{"compound": "AlTiN2", "space_group": "I4_1/amd, #141", "system": "Br interstitial, another low site, Br takes a site of N and pushes that atom out, Br next to 3 Al and 3 Ti and 11 N, host N displaced off the lattice sites, 0.10 Å from the nearest ideal N site", "method": "DFT (r2SCAN)", "Bader charge on Br [e]": -0.94, "V_Bader(Br) [Å3]": 17.5}
{"compound": "excess bromine atom in a-Ti35Si22N43", "system": "in one cell, at the highest saddle of the easiest endless path, with nearby atoms Ti 2.40, Ti 2.42, Ti 2.44, N 2.57, Ti 2.59, N 2.71, Ti 2.74 Å away", "method": "DFT (r2SCAN)", "remark": "a learned potential made the glass", "Bader charge on Br [e]": -0.65, "rough estimate of the partial volume of bromine [Å3]": 25.8, "change in supercell magnetic moment upon Br insertion [μ_B]": -2.04, "largest shift in a host atom's position (one titanium atom) [Å]": 1.21}